First-principles data

Mg4Cd2Se3Te3 (space group P3m1) was studied in DFT-HSE06, where its energy of formation equals -1.02 eV per atom.
Within DFT-PBEsol, Ni2La2O7 (space group Fd-3m) is found to have an energy of formation of -1.90 eV per atom.